First-principles data

With HSE06, we obtain for Mo substituting for Cd in CdSiP2 in I-42d (1 in 10) a lattice parameter along the a axis of 5.639 Å, a lattice parameter c of 10.58 Å, a ⟨d⟩ from the doped site to its 4 NNs of 2.374 Å and a lattice volume change on a per-atom basis of -1.000 %. Calculations on bismuth replacing tin (6-fold site) in rhombohedral Sn4SbP2 in No. 166 (1 in every 16 substituted) with r²SCAN yield a lattice parameter along the a axis of 4.129 Å, a lattice parameter c of 36.39 Å, a ⟨d⟩ from the doped site to its 6 NNs of 3.055 Å and a lattice volume change on a per-atom basis of 1.074 %.